Computed values

## *AlH(CH3)2Cl + *Cu → *AlH(CH3)Cl + *Cu(CH3) on CuAl2(101) (θ phase, Al/Cu-terminated)
rev-vdW-DF2 results
remark: this method puts whole depositions too far uphill; a bond is so stretched that an adsorbate may be little more than its pieces
surface reaction energy ΔE, each adsorbate in its own cell: 0.20 eV

## amorphous SiO_x network with stoichiometry x = 1.75 (represented by Si40O70), one He atom, at one cell's bottleneck, in a ring of 8 Si and 7 O atoms, centred 2.25 Å from the nearest atom of the undisturbed glass, closest contact He to O 2.35 Å
transition-state theory on r2SCAN+rVV10 results
remark: not checked against measurements; the glass is a bond-switching model; uncertain by an order of magnitude or more; a real film may be far more permeable
log10 of that cell's dilute-gas permeability in mol/(m s Pa) at 25 °C: -17.4
log10 of that cell's dilute-gas permeability in mol/(m s Pa) at 200 °C: -15.9
log10 of that cell's dilute-gas permeability in mol/(m s Pa) at 400 °C: -15.1
log10 of that cell's dilute-gas permeability in mol/(m s Pa) at 900 °C: -14.2

## diffusion of the pair of substitutional S and a vacancy on Si sites along the (110) twin boundary in MnP-type NiSi
RPBE results
remark: not checked against measurements
migration barrier along [001]: 1.74 eV
migration barrier along [1-10]: 1.74 eV
lowest activation energy for migration along the boundary minus that in the bulk: 0.38 eV
migration barrier in the easiest direction minus the bulk's, plus the segregation energy: -0.44 eV

## reaction AlH(CH3)2* → Al(CH3)2* + H* on Al-terminated γ-TiAl(110) precovered with 7.3 I per nm², 1.37 nm² cell
RPBE//rev-vdW-DF2 results
remark: the surface itself rearranges; the layer rearranges into a lower form than its reference; an adsorbed state may be short-lived; the layer has a lower arrangement that the search missed; counts from the reactant's rearranged layer; the search may have missed a lower arrangement of the layer; may include a further rebuilding of the surface; the barrier may be too low, as DFT didn't follow the whole path
forward activation barrier from the adsorbed reactant: 0.33 eV
reverse activation energy relative to the separately adsorbed products: 1.23 eV

## N adsorbed on clean Si(100)-p(2×2) with tilted dimers, 3.4 atoms/nm², removal of one surface atom as Si(g), 1.18 nm² cell
HSE06//r2SCAN+rVV10 results
remark: not checked against measurements; a rebuilt layer, which a real surface needn't reach; an upper bound
minimum removal energy over the sites sampled, any ligands coming from the surface: 5.51 eV

## SiC (silicon carbide) [F-43m, #216], Nb substituting for Si at an undissociated screw dislocation, Burgers vector 1/2⟨110⟩, line along ⟨110⟩, core structure: glide set, reconstructed with a double period, one defect per 12.3 Å of line
HSE06 on r2SCAN geometries results
remark: the same calculation in r2SCAN missed its lab check in Si
defect–dislocation binding energy for q = +1, positive for attraction: 1.25 eV

## pristine Al(111), ordered monolayer of the sulfonic acid C10H5F17O3S (R-SO3H → RSO3* + ½ H2, R = 1H,1H,2H,2H-perfluorodecyl), 2.9 molecules per nm², 1 per cell
BEEF-vdW on rev-vdW-DF2 geometries results
remark: not checked against measurements; a thicker slab binds a little more weakly
ΔE_rxn per molecule (vs uncoated surface + gas, negative if favourable): -2.68 eV

## rutile tin dioxide, scandium at the tin position, in its lowest form at each charge
DD-r2SCAN results
remark: not checked against measurements
donor level (0/+1) above Ev: 0.95 eV
pressure derivative of the (+1/0) level position above the valence-band maximum: -7 meV/GPa
pressure dependence of the (+1/0) level depth below EC, d(EC − ET)/dP: 60 meV/GPa

## monoclinic zirconium dioxide, complex formed by niobium at the zirconium position and fluorine at the oxygen position, charge 0, spin 1, on the O site with 3 Zr at a mean 2.09 Å, about C1 symmetry, nucleus: Zr with 7 O at 2.06 to 2.27 Å, 3.38 Å from the atom with the most spin
DD-PBE0 on HSE06 geometries results
remark: not checked against measurements
CQ(⁹¹Zr): -22.5 MHz

## IrSi (iridium monosilicide) [Pnma, #62], bismuth at the silicon position, rich limits set by the pure elements or spontaneous vacancies, ignoring other compounds
r²SCAN results
remark: not checked against measurements
Bi impurity formation energy in the Ir-rich limit, referenced to bulk Bi: 1.43 eV
Bi impurity formation energy in the Si-rich limit, referenced to bulk Bi: 2.89 eV

## supported 5-atom Au cluster on hydroxylated m-HfO2(-111) bearing 2.3 terminal and 2.3 bridging OH groups per square nanometre, lowest form found, unreacted with the surface
r2SCAN+rVV10 results
remark: this method missed its lab check
energy per atom to break the cluster up completely into isolated adatoms on the surface: 1.31 eV
energy required to detach a single atom from the cluster onto the bare surface as an isolated adatom: 0.84 eV
ΔE per atom relative to bulk metal: 1.23 eV
Eb/n relative to isolated gas-phase atoms (positive = bound): 2.59 eV
dissociation energy into adsorbed 3-atom and 2-atom clusters: 0.84 eV

## Ge(100)-(2×1), with one H on each dimer atom, etch step (*Ge)2(*GeH)Ge(NH2) + HCl(g) → (*Ge)2GeCl(NH2) + *GeH2 (HCl breaking the Ge-Ge dimer bond), 1.28 nm² cell
RPBE//r2SCAN+rVV10 results
remark: r2SCAN+rVV10 missed its lab check on barriers; a higher saddle may lie on the way
transition-state energy minus the sum of the isolated reactant energies: 1.24 eV
backward activation energy Ea,b: 1.24 eV